Calculations on cyclo[C(CH3)CH2CH2CH2CH2]_ads → cyclo[C(CH3)CH2CH2CH2CH]_ads + H_ads at the ruthenium (0001) surface with rev-vdW-DF2 yield a C-H distance in the transition state (breaking bond) of 1.46 Å, a magnitude of the transition state's imaginary frequency (rigid slab) of 660 cm-1, a net Bader charge on the adsorbate in the transition state of -0.15 e and a zero-point correction to the forward barrier of -0.10 eV. With rev-vdW-DF2, we obtain for CH2CHCH2* + O* -> CH2CHCH* + OH* on Ir (211) a C-H distance in the transition state (breaking bond) of 1.48 Å, a H-O distance in the transition state (forming bond) of 1.15 Å, a magnitude of the transition state's imaginary frequency (rigid slab) of 1181 cm-1, a net Bader charge on the adsorbate in the transition state of -0.62 e and a zero-point correction to the forward barrier of -0.17 eV. Calculations on the reaction Rh(EtCp)(cod)* + O* → Rh(cyclo[CH2CH2CHCHCH2CHCHCH])(EtCp)* + OH* on Rh(111) (cod: 1,5-cyclooctadiene) with rev-vdW-DF2 yield a C-H distance in the transition state (breaking bond) of 1.50 Å, a H-O distance in the transition state (forming bond) of 1.13 Å, a magnitude of the transition state's imaginary frequency (rigid slab) of 857 cm-1, a net Bader charge on the adsorbate in the transition state of -0.53 e and a zero-point correction to the forward barrier of -0.21 eV. With rev-vdW-DF2, we obtain for the reaction CH2N* → HCN* + H* on N/Ti-terminated TiN(100) a C-H distance in the transition state (breaking bond) of 2.24 Å, a magnitude of the transition state's imaginary frequency (rigid slab) of 82 cm-1, a net Bader charge on the adsorbate in the transition state of -0.61 e and a zero-point correction to the forward barrier of -0.14 eV. With rev-vdW-DF2, we obtain for the reaction Mo(N(CH3)2)2* → Mo(CH3NCH2)(N(CH3)2)* + H* on Si-terminated Mo3Si(110) (remark: the barrier may be too low, as DFT didn't follow the whole path) a C-H distance in the transition state (breaking bond) of 1.68 Å, a magnitude of the transition state's imaginary frequency (rigid slab) of 666 cm-1, a net Bader charge on the adsorbate in the transition state of -0.29 e and a zero-point correction to the forward barrier of -0.14 eV. With rev-vdW-DF2, we obtain for the dissociation of adsorbed C2H5 into adsorbed CH3CH and H on Mo/Si-terminated tetragonal MoSi2(110) a C-H distance in the transition state (breaking bond) of 1.75 Å, a magnitude of the transition state's imaginary frequency (rigid slab) of 734 cm-1, a net Bader charge on the adsorbate in the transition state of -0.97 e and a zero-point correction to the forward barrier of -0.15 eV. Calculations on the reaction MoCp2* → Mo(cyclo[CCHCHCHCH])(Cp)* + H* on Mo(321) with rev-vdW-DF2 yield a C-H distance in the transition state (breaking bond) of 1.64 Å, a magnitude of the transition state's imaginary frequency (rigid slab) of 1019 cm-1, a net Bader charge on the adsorbate in the transition state of -1.82 e and a zero-point correction to the forward barrier of -0.16 eV. With rev-vdW-DF2, we obtain for the reaction Co(iPr-dad)* → Co(CH3CH(CH3)NCHCNCH(CH3)CH3)* + H* on Co/Si-terminated CoSi(100) (iPr-dad: 1,4-diisopropyl-1,4-diazabutadiene) (remark: the program warned about an electronic state) a C-H distance in the transition state (breaking bond) of 1.60 Å, a magnitude of the transition state's imaginary frequency (rigid slab) of 731 cm-1, a net Bader charge on the adsorbate in the transition state of -1.08 e and a zero-point correction to the forward barrier of -0.18 eV. With rev-vdW-DF2, we obtain for the elementary step CH3CH* → CH3C* + H* on the Si-terminated (011) surface of IrSi (axes b < a < c) a C-H distance in the transition state (breaking bond) of 1.61 Å, a magnitude of the transition state's imaginary frequency (rigid slab) of 765 cm-1, a net Bader charge on the adsorbate in the transition state of -0.81 e and a zero-point correction to the forward barrier of -0.15 eV. Calculations on splitting of chemisorbed CH3NH into adsorbed CH2NH and a hydrogen adatom on Si-terminated NiSi2(111) with rev-vdW-DF2 yield a C-H distance in the transition state (breaking bond) of 1.93 Å, a magnitude of the transition state's imaginary frequency (rigid slab) of 300 cm-1, a net Bader charge on the adsorbate in the transition state of -0.84 e and a zero-point correction to the forward barrier of -0.13 eV. With rev-vdW-DF2, we obtain for CH2CH* → C2H2* + H* on Ni(111) a C-H distance in the transition state (breaking bond) of 1.27 Å, a magnitude of the transition state's imaginary frequency (rigid slab) of 260 cm-1, a net Bader charge on the adsorbate in the transition state of -0.53 e and a zero-point correction to the forward barrier of -0.10 eV. With rev-vdW-DF2, we obtain for splitting of chemisorbed CH2CHCHC into adsorbed CHCHCHC and a hydrogen adatom on Al-terminated RuAl(100) a C-H distance in the transition state (breaking bond) of 1.45 Å, a magnitude of the transition state's imaginary frequency (rigid slab) of 1015 cm-1, a net Bader charge on the adsorbate in the transition state of -2.60 e and a zero-point correction to the forward barrier of -0.18 eV.